{"formula": "NiZnAs", "sg": "F-43m", "case": "In substituting for Zn, 1 in 8", "xc": "MS-PBEl", "remark": "doubtful: it includes the strain energy of another functional's geometry", "substitution energy [eV]": 0.3}
{"formula": "V5MnSi2", "sg": "P-4m2", "case": "As substituting for Si, 1 in 8", "xc": "r²SCAN", "substitution energy [eV]": 0.1}
{"formula": "trigonal Al3GaIn4N8", "sg": "P3m1", "case": "B_Al center (site 3 of 3), 1 in every 9 substituted", "xc": "r²SCAN-L", "substitution energy [eV]": 3.6}
{"formula": "rhombohedral Fe2BaB2O7", "sg": "R32", "case": "S_O center (2-fold site), 1 in every 28 substituted", "xc": "mBEEF", "remark": "not the ground state; doubtful: it includes the strain energy of another functional's geometry", "substitution energy [eV]": 2.2}
{"formula": "orthorhombic Al4InZn3Sr2", "sg": "C222", "case": "Ga_Zn center (4-fold site), 1 in every 9 substituted", "xc": "MACE-MPA-0 (machine-learned potential)", "substitution energy [eV]": -0.2}
{"formula": "ThCuAsO", "sg": "P4/nmm", "case": "Y substituting for Th, 1 in 8", "xc": "BEEF-vdW", "remark": "doubtful: it includes the strain energy of another functional's geometry", "substitution energy [eV]": 0.5}
{"formula": "triclinic Sn2Si5Ge7", "sg": "P1", "case": "C_Ge center (site 2 of 7), 1 in every 14 substituted", "xc": "MACE-MPA-0 (machine-learned potential)", "substitution energy [eV]": 1.3}
{"formula": "Ti5Ta", "sg": "P-62m", "case": "V substituting for Ta, 1 in 6", "xc": "GGA-PBEsol", "substitution energy [eV]": 0.1}